Cu₃Al₂RhO₆ (space group C2/m, monoclinic) by HSEsol (remark: doubtful: it includes the strain energy of another functional's geometry) → mixing energy relative to CuRhO₂ and CuAlO₂ in the R-3m structure -11.35 meV/atom